- cubic OsSi (osmium silicide) (Pm-3m), free-standing (110) nanofilm (thickness 0.42 nm), 2-atomic-layer-thick film: RPBE on rescaled r2SCAN geometries density of states at the Fermi level 1.02 states/(eV atom)
- cubic Os-Al compound OsAl (Pm-3m), free-standing (110) nanofilm (thickness 1.91 nm), 9-atomic-layer-thick film: PBEsol on rescaled r2SCAN geometries density of states at the Fermi level 0.787 states/(eV atom)
- cubic Ru-Al compound RuAl (Pm-3m), random substitution of aluminum by tungsten, 12% of Al sites, equivalent to 6.1 per 100 total lattice sites: r2SCAN on PBEsol geometries density of states at the Fermi level 0.61 states/(eV atom)
- tetragonal Mo2N (molybdenum nitride) (I4_1/amd), freestanding NW (wire axis ∥ [100], D = 0.93 nm), wire stoichiometry Mo16N8, 24 atoms in the 1D unit cell: PBEsol on rescaled r2SCAN geometries density of states at the Fermi level 0.586 states/(eV atom)
- orthorhombic PdSi (palladium silicide) (Pnma), freestanding NW (wire axis ∥ [100], D = 0.73 nm), wire stoichiometry Pd8Si8, 16 atoms in the 1D unit cell: RPBE on rescaled r2SCAN geometries (remark: partly reconstructed from the ideal cut) density of states at the Fermi level 0.591 states/(eV atom)
- AuAl2 (Fm-3m), free-standing 0.64 nm thick (110) film, 3 atomic layers: r²SCAN density of states at the Fermi level 0.400 states/(eV atom)
- cubic Ag (Fm-3m), free-standing (111) nanofilm (thickness 1.19 nm), slab of 5 atomic layers, ordered H adlayer (6.9 atoms/nm²) on the top surface: RPBE on rescaled r2SCAN geometries N(E_F) per atom of the conductor 0.286 states/(eV atom)
- NiAl (Pm-3m), randomly placed Ti atoms on Al sites, 2.8 per 100 lattice sites, or 6% of the Al sites: r2SCAN on PBEsol geometries density of states at the Fermi level 0.39 states/(eV atom)
- Os (P63/mmc), free-standing 0.65 nm thick (0001) film, 3 atomic layers, with 7.7 Cl atoms/nm² adsorbed in an ordered layer on the top face: r²SCAN N(E_F) per atom of the conductor 0.613 states/(eV atom)
- trigonal Pt-Al compound Pt2Al3 (P-3m1), free-standing (10-10) nanofilm (thickness 1.17 nm), 10 atomic layers, symmetric Al termination: RPBE on rescaled r2SCAN geometries density of states at the Fermi level 0.159 states/(eV atom)
- cubic Ta (Im-3m), random substitution of tantalum by copper, defect-to-lattice-site ratio 12.0:100: r2SCAN on PBEsol geometries density of states at the Fermi level 0.99 states/(eV atom)
- cubic Ni (Fm-3m), free-standing (111) nanofilm (thickness 0.8 nm), 4-atomic-layer-thick film: RPBE on rescaled PBEsol geometries density of states at the Fermi level 1.67 states/(eV atom)
- orthorhombic TiSi2 (titanium silicide) (Fddd), random substitution of silicon by chlorine, 18% of Si sites, equivalent to 11.9 per 100 total lattice sites: r2SCAN on PBEsol geometries density of states at the Fermi level 0.40 states/(eV atom)
- Mo (Im-3m), randomly placed Nb atoms on Mo sites, 6.0 per 100 lattice sites: r2SCAN on PBEsol geometries density of states at the Fermi level 0.48 states/(eV atom)
- cubic Rh-Al compound RhAl (Pm-3m), random substitution of aluminum by titanium, 24% of Al sites, equivalent to 11.8 per 100 total lattice sites: GGA-PBEsol density of states at the Fermi level 0.57 states/(eV atom)
- cubic HfN (hafnium nitride) (Fm-3m), freestanding NW (wire axis ∥ [100], D = 1.02 nm), wire stoichiometry Hf16N16, 32 atoms in the 1D unit cell: PBEsol on rescaled r2SCAN geometries density of states at the Fermi level 0.737 states/(eV atom)
- ZrN (Fm-3m), randomly placed Ru atoms on Zr sites, 2.9 per 100 lattice sites, or 6% of the Zr sites: GGA-PBEsol density of states at the Fermi level 0.33 states/(eV atom)
- orthorhombic ScSi (scandium silicide) (Cmcm), randomly distributed Si vacancies, defect concentration 12% on the Si sublattice, 6.2 per 100 sites overall, FM starting configuration: LDA on PBEsol geometries (remark: from only two cells; relaxed without spin) density of states at the Fermi level 0.68 states/(eV atom)
- orthorhombic HfSi2 (hafnium silicide) (Cmcm), free-standing (110) nanofilm (thickness 0.83 nm), 14-layer slab, Si-terminated on both sides, outermost Si–Si interlayer spacing 0.38 Å before relaxation: r²SCAN density of states at the Fermi level 0.313 states/(eV atom)
- orthorhombic IrSi (iridium silicide) (Pnma), freestanding NW (wire axis ∥ [100], D = 0.81 nm), wire stoichiometry Ir10Si10, 20 atoms in the 1D unit cell: PBEsol on rescaled r2SCAN geometries (remark: partly reconstructed from the ideal cut) Fermi-level density of states D(E_F) after broadening (E_F lying in the energy gap) 0.305 states/(eV atom)
- tetragonal WSi2 (tungsten silicide) (I4/mmm), free-standing (001) nanofilm (thickness 3.12 nm), slab of 24 atomic layers cleaved to leave Si 1.29 Å above the underlying W plane on each face: PBEsol + non-self-consistent spin-orbit coupling on rescaled r2SCAN geometries density of states at the Fermi level 0.206 states/(eV atom)
- cubic Nb-Al compound Nb3Al (Pm-3n), randomly distributed Nb vacancies, 8% of Nb sites, equivalent to 6.2 per 100 total lattice sites: GGA-PBEsol density of states at the Fermi level 1.1 states/(eV atom)
- cubic RuSi (ruthenium silicide) (Pm-3m), random substitution of ruthenium by carbon, 12% of Ru sites, equivalent to 6.1 per 100 total lattice sites: LDA on PBEsol geometries (remark: the lattice partly rebuilt itself on relaxing) density of states at the Fermi level 0.23 states/(eV atom)
- hexagonal Re (P6_3/mmc), free-standing (0001) nanofilm (thickness 1.34 nm), 6-atomic-layer-thick film: PBEsol + non-self-consistent spin-orbit coupling on rescaled r2SCAN geometries density of states at the Fermi level 0.710 states/(eV atom)